Calculated properties

AgPbSF [Cmme] was studied in r²SCAN+rVV10, where its ΔHf equals -1.17 eV/atom.

Within r2SCAN, HfPtGe [P-62m] is found to have a ΔHf of -0.91 eV/atom.

Within PBE, HoCrO4 [I41/amd] is found to have a ΔHf of -2.65 eV/atom.

K2Ti3Se6 [P-31m] was studied in PBE, where its ΔHf equals -1.22 eV/atom.

AlSiSe3 [R-3] was studied in r²SCAN+rVV10, where its ΔHf equals -0.73 eV/atom.

Within r²SCAN+rVV10, Cr2S2ICl [Pmm2] is found to have a ΔHf of -1.07 eV/atom.

Within PBE, K2TiS3 [C2/c] (non-spin-polarized) is found to have a ΔHf of -1.39 eV/atom.

Li2CaOsN4 [I-42m] was studied in PBE, where its ΔHf equals -0.41 eV/atom.

WICl [P-1] was studied in r²SCAN+rVV10, where its ΔHf equals -0.56 eV/atom.

Within PBE, BaPt [Fm-3m] is found to have a ΔHf of -0.65 eV/atom.

Within PBE, Cs4NiAu2O2 [I4/mmm] is found to have a ΔHf of -0.76 eV/atom.

Within PBE, ScTa4C5 [I4/m] is found to have a ΔHf of -0.68 eV/atom.

Within PBE, HoRhO3 [Pnma] is found to have a ΔHf of -2.17 eV/atom.

RbCd(NO2)3 [R3] was studied in PBE, where its ΔHf equals -0.65 eV/atom.

Within r2SCAN, KBiTi2O6 [Amm2] is found to have a ΔHf of -2.67 eV/atom.

Within PBE, Na3BiS3 [R3c] is found to have a ΔHf of -0.88 eV/atom.

monoclinic KClO3 [P21/m] was studied in HSE06, where its ΔHf equals -0.69 eV/atom. When it is measured, the formation enthalpy is -93.5 kcal/mol, or -0.8109 eV/atom (monoclinic, 298 K).

Within r2SCAN, LiSnTe2 [I41/amd] is found to have a ΔHf of -0.55 eV/atom.

LuMg2TaO6 [Cm] was studied in HSE06, where its ΔHf equals -3.02 eV/atom.

Ni3SnN [Pm-3m] was studied in r²SCAN+rVV10, where its ΔHf equals -0.05 eV/atom.

RaAl2O4 [I-4] was studied in r2SCAN, where its ΔHf equals -3.23 eV/atom.

Li2MgSiO4 [Pc] was studied in PBEsol, where its ΔHf equals -2.65 eV/atom.

Within r2SCAN, LuRh2Ge2 [I4/mmm] is found to have a ΔHf of -0.88 eV/atom.

Within r²SCAN+rVV10, EuPO3 [P-3m1] is found to have a ΔHf of -2.79 eV/atom.